When the reaction N2H4* → 2 NH2* on Ru(10-15) precovered with 2.2 tmm per nm² (1.35 nm² cell, tmm: trimethylenemethane) is calculated with rev-vdW-DF2 (remark: this method missed its lab check on clean surfaces' barriers; the layer rearranges into a lower form than its reference; the layer has a lower arrangement that the search missed; counts from the reactant's rearranged layer; the search may have missed a lower arrangement of the layer), the Ea from the adsorbed reactant is 0.49 eV.

We ran PBEsol on r²SCAN+rVV10 geometries on a free-standing (101) film of 6 cation layers cut from anatase (I41/amd) TiO2 (2×1 cell, bare, doped with 1 La for Ti and 1 F for O per 39 Å² cell, dopants in the second cation layer) (remark: not checked against measurements) and found that its solution energy (taking up hexagonal La2O3 and HF and giving off rutile TiO2 and H2O) is 0.678 eV per La and its E_vac offset change vs. undoped film (dopant-side face − far face) is -0.59 eV.

We ran HSE06 on r²SCAN geometries on an In atom (with a share of the trapped electrons; neighbours O at 2.12, 2.13, 2.25, 2.28 and 2.37 Å; nearest metal In at 2.80 Å; 2.38 Å from the defect) at an O vacancy with one H 3.0 Å away (charge -1; as H on metal; the missing O was bonded to 2 In and 1 Zn; the metals nearest to the vacant site are In at 1.4 Å, In at 2.4 Å, Zn at 2.6 Å, Ga at 3.1 Å and In at 3.7 Å) in low-density amorphous InGaZnO4 (4.75 g/cm³) (remark: such values missed their lab check, which had only other elements; a learned potential made the glass; metals trap two of the electrons, and in HSE06 such forms are almost never as stable as charge +1) and found that its C_Q(¹¹⁵In) is 225 MHz and its quadrupole asymmetry parameter η is 0.59.

When the etch step CCl4(g) → CCl3 (near the surface, with no covalent bond to it) + Cl (on 1 W), where the CCl3 is held as a cation (CCl4 breaking its C-Cl bond) on m-WO3(001), clean surface (A = 1.08 nm² per surface cell) is calculated with r²SCAN+rVV10 (remark: the saddle may be that of another motion), the Bader charge of the reacting W at the TS is 3.14 e, the Bader charge of the reacting O at the TS is -0.86 e, the Bader charge of the reacting C at the TS is 0.51 e and the Bader charge of the reacting Cl at the TS is -0.59 e.

We ran RPBE on r²SCAN geometries on P_Ru in a-Ru50Ti50 (mean of the per-site values) (remark: not checked against measurements; a learned potential made the glass; sites were chosen for an easy hop of the host's atom) and found that its binding energy to a neighboring Ru vacancy (positive = attractive) is 0.07 eV and its migration barrier into a neighboring Ru vacancy is 0.42 eV.

When a Mo atom (bonded to 2 O and 2 Cl, and to 2 O of the surface) of intact adsorbed MoO2Cl2 on hydroxylated m-HfO2(-111) surface with terminal OH, bridging OH and H2O coverages of 2.3, 2.3 and 2.3 nm⁻² (0.76 nm⁻² coverage) is calculated with r²SCAN+rVV10 (remark: a bond of the surface opens), the vertical distance above the highest heavy atom of the adsorbate-free surface is 0.7 Å.

When the W-substituted Σ5 (210)[001] STGB (Ru site) of CsCl-type RuAl (solute coverage 0.84 atoms/nm²) is calculated with LAK + Landauer transport (remark: the same calculation in r2SCAN missed its lab check on pure metals' clean boundaries; may not be converged), the change in specific resistance relative to the clean grain boundary is 0.25 fΩ m², the area-specific resistance is 2.20 fΩ m², the average probability of electron reflection is 74.5 % and the Landauer–Büttiker conductance per unit area is 0.3384 ×10¹⁵ S/m².

When an S atom (in a molecule with no bond to the surface; bonded to H and C; accepting an H bond from O, donating an H bond to O) of intact adsorbed HexSH on hydroxylated α-Al2O3(0001), with 15.3 bridging OH per nm² (coverage 0.73 per nm²) is calculated with PBEsol ΔSCF on r²SCAN+rVV10 geometries (remark: its lab check passed, but had no case like this), the EB(S 2p3/2) (adsorbate-free surface E_vac = 0, calibrated to one experimental line) is 167.57 eV.